Computed values

dititanium nitride (Ti$_2$N) (P4$_2$/mnm), Br bound to the N vacancy | PBEsol on rescaled r²SCAN geometries (remark: not checked against measurements) | log₁₀(N$_{vac}$/N$_{host}$) for a trapped Br fraction of 0.5 at T = 100 °C: -25.9 | log₁₀(N$_{vac}$/N$_{host}$) for a trapped Br fraction of 0.5 at T = 400 °C: -14.1 | log₁₀(N$_{vac}$/N$_{host}$) for a trapped Br fraction of 0.5 at T = 800 °C: -8.6